DFT results

Crystal, System, Theory, Remark, Result
SiH3SiHSiH3 adsorbed on Si-terminated IrSi(011) (axes b < a < c) with 7.6 Si per nm² adsorbed beforehand, supercell area of 1.57 nm², rev-vdW-DF2, -, shortest bond from adsorbate Si to surface Si 2.35 Å; longest Si-H bond length within the adsorbate 1.51 Å; longest Si-Si bond length within the adsorbate 2.36 Å
SiH2CH3 on Mo3Si(110) with Si termination and an F precoverage of 17.7 per nm², supercell area of 1.35 nm², rev-vdW-DF2, "the surface itself rearranges; the layer rearranges into a higher form than its reference, and a lower one may exist; an adsorbed state may be short-lived", shortest bond from adsorbate Si to surface Si 2.38 Å; C-H bond length within the adsorbate 1.10 Å; C-Si bond length within the adsorbate 1.87 Å; longest Si-H bond length within the adsorbate 1.50 Å